CaFeAsH [P4/nmm] by r²SCAN -> computed band gap 0.0 eV
CsLiZrTe$_3$ [#63] by r²SCAN -> mean atomic volume 34 A^3/atom